DFT results

hybrid DFT (HSE06) gives YKSiSe$_{2}$S$_{2}$ (space group No. 4) an alloy formation enthalpy from the P21 parent compounds KYSiS$_{4}$ and KYSiSe$_{4}$ of 4.016 meV/atom.